Computed values

- CuPt-ordered InGaP2 in R3m, +1% biaxial strain in the (10-10) plane: DFT-r2SCAN c-axis length 19.95 Å, D_calc 4.399 g cm⁻³, nearest-neighbor distance averaged over all atoms 2.419 Å, minimum first-shell distance around In 2.509 Å, longest center-to-vertex distance in the In coordination polyhedron 2.572 Å, ε_zz (z normal to the (10-10) plane) -0.655 %
- tungsten niobium carbide (W4NbC5) in Amm2, orthorhombic: DFT-PBEsol lowest zone-centre optic mode frequency (negative when imaginary) 156.0 1/cm, total EPC strength λ 0.265, 300 K electron mean free path 11.19 nm
- Ta-Pt-Pd compound Ta2PtPd in Cmmm, orthorhombic: DFT-r2SCAN D_calc 17.12 g cm⁻³, nearest-neighbor distance averaged over all atoms 2.797 Å, a-axis lattice constant 5.614 Å, b lattice parameter 8.195 Å, c-axis length 2.797 Å, mean distance between the tantalum site and the 12 closest atoms 2.834 Å
- AlGaNAs in R3m, rhombohedral, shear strain of +3.6% between the [0001] and [11-20] directions: DFT-PBEsol D(E) averaged from about 0.2 eV below to about 0.2 eV above E_F 0.161 states/eV per atom, mean carrier speed at the Fermi energy 5.205 10⁵ m/s, unscreened plasma energy averaged over polarisation directions 2.962 eV, ρ_0λ averaged over transport directions 32.53 10⁻¹⁶ Ω m², energy relative to the unstrained structure 2.389 meV per atom, σ_shear 1.333 GPa
- ordered Mg0.6Zn0.4Se in I-4m2, tetragonal: DFT-HSE06 calculated minimum direct energy gap 2.996 eV
- AgGa5S4Se4 in P-42m: DFT-PBEsol (remark: doubtful) static dielectric constant 11.0
- Li2TiF6 in P-31m: DFT-r2SCAN static dielectric constant 10.0
- ordered Al0.5Ga0.5Pt in I4/mmm, tetragonal: DFT-r2SCAN atomic volume 14.6 Å³/atom
- Ca-Hf-Pt-Al compound CaHfPt2Al in I-4m2, tetragonal: DFT-PBEsol atomic volume 20.3 Å³/atom
- Ba2SrPbPt2O6 in Cm: SevenNet-l3i5 (machine-learned potential) (remark: without LO-TO splitting) highest-frequency Γ mode without LO–TO splitting 556 1/cm
- Na2CdGeTe2Se2 in C2: BLYP+D3(BJ) (remark: doubtful: it relaxed to a cell whose proportions differ from the given one's by over 8%) formation enthalpy -0.64 eV atom⁻¹
- Ti-Mo-Cu-Ni compound Ti8Mo2CuNi in I4/mmm, tetragonal: DFT-HSE06 D(E) averaged from about 0.4 eV below to about 0.4 eV above E_F 1.041 states/eV per atom
- gold aluminum selenide (AuAlSe2) in P42/m, tetragonal: mBJ calculated minimum direct energy gap 3.699 eV
- Fe2YSiP in I4mm, tetragonal: MACE-MPA-0 (machine-learned potential) (remark: without LO-TO splitting) highest-frequency Γ mode without LO–TO splitting 363 1/cm
- Ba4Zn2SbAsBi2 in Cm, monoclinic: r²SCAN+D3(BJ)-ATM (remark: doubtful: the gap is so narrow that the bands may be inverted) m_e* 0.70 m_0
- tantalum tungsten niobium phosphide (Ta2WNbP4) in P-6m2, hexagonal: AM05 D(E) averaged from about 0.2 eV below to about 0.2 eV above E_F 0.316 states/eV per atom